First-principles data

La2Ni3InSi4 (P-4m2) was studied in DFT-r2SCAN, where its Re(ε) at 633 nm equals 4.4 and its imaginary permittivity ε″ at 633 nm equals 17.

Ba2PtIn3 (Cm) was studied in DFT-r2SCAN, where its Re(ε) at 633 nm equals -1.2 and its imaginary permittivity ε″ at 633 nm equals 16.

Within DFT-r2SCAN, Ba2Zn4InGe3 (P-4m2) is found to have a Re(ε) at 633 nm of 6.5 and an imaginary permittivity ε″ at 633 nm of 19.

PdCuZn2 (Fm-3m) was studied in DFT-r2SCAN, where its Re(ε) at 633 nm equals -14 and its imaginary permittivity ε″ at 633 nm equals 1.6.